Simulation summary

cubic perovskite BaNbO3 by LDA -> near-Fermi-level density of states (DOS, window half-width ≈ 0.4 eV) 0.251 states/eV per atom